When tetragonal Pt₆AgZn (space group P4/mmm, #123) is calculated with PBEsol, the density of states within about 0.2 eV of the Fermi level is 0.775 states/eV per atom.
We ran LAK on YAgOTe (space group P3m1) and found that its density of states within about 0.2 eV of the Fermi level is 0.243 states/eV per atom and its mean Fermi velocity is 2.734 10⁵ m/s.
We ran WC on tetragonal RuNiCoAl₂ (space group I4mm, #107) and found that its density of states within about 0.2 eV of the Fermi level is 0.757 states/eV per atom, its spin polarisation near the Fermi level is -51.28 % and its largest spin moment on one atom is 1.737 μB.
We ran PBEsol on monoclinic MnFe₅ (space group P2/m, #10) ((010) plane strained biaxially by +1%, remaining dimensions unchanged) and found that its density of states within about 0.2 eV of the Fermi level is 1.036 states/eV per atom, its spin polarisation near the Fermi level is 46.86 %, its largest spin moment on one atom is 2.261 μB, its energy relative to the unstrained cell is 3.424 meV/atom and its mean in-plane stress, positive in tension is 5.088 GPa.
We ran PBEsol on tetragonal Ti₂CrFe (space group P4/mmm, #123) (lattice parameters set to V₂CrFe values) and found that its density of states within about 0.2 eV of the Fermi level is 0.834 states/eV per atom and its mean Fermi velocity is 4.287 10⁵ m/s.
When rhombohedral AlCu (space group R3̄m, #166) (-1.2% [0001] uniaxial strain) is calculated with PBE, the density of states within about 0.2 eV of the Fermi level is 0.314 states/eV per atom and the mean Fermi velocity is 9.585 10⁵ m/s.
We ran PBEsol on trigonal TaNbN₂ (space group P3m1, #156) and found that its density of states within about 0.2 eV of the Fermi level is 0.249 states/eV per atom and its mean Fermi velocity is 3.380 10⁵ m/s.
We ran PBE on orthorhombic PtRu₅ (space group Pmmm, #47) (lattice parameters set to PtNi₅ values) and found that its density of states within about 0.2 eV of the Fermi level is 0.833 states/eV per atom.
When trigonal SnGe₅C₂ (space group P3m1, #156) is calculated with LDA, the density of states within about 0.2 eV of the Fermi level is 0.363 states/eV per atom.
We ran PBE on rhombohedral Pb₂ZrNbO₆ (space group R3m, #160) and found that its density of states within about 0.2 eV of the Fermi level is 0.379 states/eV per atom.
When NaGaSe2 (space group P-6m2) (on the lattice of InGaSe2) is calculated with LDA, the density of states within about 0.2 eV of the Fermi level is 0.577 states/eV per atom.
When cubic perovskite SrCoO₃ ((001) plane strained biaxially by +1%, remaining dimensions unchanged) is calculated with RPBE, the density of states within about 0.2 eV of the Fermi level is 0.707 states/eV per atom, the spin polarisation near the Fermi level is -75.48 % and the largest spin moment on one atom is 1.777 μB. When unstrained SrCoO3 (cubic perovskite, Pm-3m) is measured, the ordered moment is 2.1 μB (polycrystal, for Co, electrochemical synthesis).